Calculated properties

Crystal; Space group; System; Theory; Calculated smallest direct gap [eV]
Sr₂ZnNAs (010) surface; No. 11; 6.0 Å film; N12-SX; 1.373
K₂PdS₂; No. 36; -; HISS+SOC; 3.300
YAlO₃; No. 26; -; r2SCAN+D3(BJ)-ATM; 5.099
Y₂HfO₅ (001) surface; No. 63; 16.1 Å film; DFT (PBEsol); 3.316